Simulation summary

We ran DFT (r2SCAN) on Pb2SnTiO6 in Pmm2 (+2.25% shear strain between [100] and [010]) (remark: doubtful) and found that its hole mass (harmonic mean over directions) is 0.690 m_e.